First-principles data

According to r²SCAN, an In atom (bonded to 7 O; 3.62 Å from the defect) at interstitial H (charge +1; as a hydroxyl; nearest metals In at 2.7 Å, Zn at 2.7 Å, In at 2.8 Å, In at 2.9 Å and In at 3.2 Å) in amorphous InZnO_x (In/Zn = 5/1) (remark: such values missed their lab check, which had only other elements; a learned potential made the glass; includes a lasting rearrangement of the glass; the sign means little, as η is near 1) has a quadrupole coupling C_Q of ¹¹⁵In of 160 MHz and a field-gradient asymmetry η of 0.93. According to r²SCAN+rVV10, the reaction WCl4* → WCl3* + Cl* (further dissociation; following WCl5 → WCl4* + Cl*; the grafted W is bonded to three Pt of the surface) on bare Pt(111) surface (surface cell area 1.07 nm²) (remark: its electronic state is in doubt) has a Bader charge of the reacting Pt atom at the transition state of 0.14 e, a Bader charge of the reacting W atom at the transition state of 1.98 e and a Bader charge of the reacting Cl atom at the transition state of -0.40 e. At the r²SCAN level, an O atom (bonded to 1 In and 2 Ga; 3.89 Å from the defect) at an O vacancy holding one H (charge -1; as H on metal; the missing O was bonded to 3 In and 1 Zn; nearest metals In at 2.0 Å, In at 2.1 Å, Zn at 2.4 Å, Zn at 3.2 Å and Zn at 3.2 Å) in amorphous In-Ga-Zn-O (In:Ga:Zn = 2:1:3) (remark: such values missed their lab check; a learned potential made the glass; it may ionize in a larger cell; metals trap two of the electrons, and in HSE06 such forms are almost never as stable as charge +1; includes a lasting rearrangement of the glass) shows a quadrupole coupling C_Q of ¹⁷O of 5.21 MHz and a field-gradient asymmetry η of 0.50. At the PBE0-D3(BJ)//ωB97X-D3(BJ) level, the gas-phase dissociative electron attachment e⁻ + La(NH2)(NMe2)2 → La(NH2)(NMe2)⁻ + NMe2 (remark: not checked against measurements) shows a thermochemical threshold energy at 0 K of 2.80 eV. At the ωB97X-D3(BJ) level, the gas-phase protonolysis TS for TaH2I3 + H2 → TaH3I2 + HI (on the singlet surface) shows a magnitude of the imaginary frequency of 639 cm-1 and a total Hirshfeld charge on the first reactant's atoms of 0.02 e. According to rev-vdW-DF2, the transition state for N penetration into the Ru(10-11) surface (adsorbed nitrogen at 10.6 atoms per nm² (7 per cell), only the most loosely bound atom going subsurface, between its most favorable sites on the surface and at most 2.15 Å below it) (remark: the highest saddle may be that of a move along the surface) has a largest displacement of a host atom (in the cell, from all its N atoms together) of 0.27 Å and a strain energy of the host lattice (in the cell, from all its N atoms together) of 1.67 eV. At the optB88-vdW//rev-vdW-DF2 level, MeCp adsorbed on Rh(100) (remark: the same calculation in rev-vdW-DF2 missed its lab check) shows a formation energy (against CH4(g) and H2(g)) of 3.68 eV. At the HSE level, the vacancy–F complex (Vac_{O}–F_{O}) in A-type lanthanum(III) oxide (charge -1, spin 1, on the O site with 6 La at a mean 2.73 Å and the O site with 4 La at a mean 2.39 Å, about Cs symmetry, nucleus: La with 7 O at 2.36 to 2.78 Å, 5.37 Å from the atom with the most spin, mean of 2 alike) (remark: hardly checked against measurements for such a metal; the orbital term is left out, and may be large; the isotropic part lacks core polarization) shows an isotropic ¹³⁹La hyperfine coupling a of -7.44 MHz and an axial ¹³⁹La hyperfine coupling b (A∥ = a + 2b) of 0.62 MHz.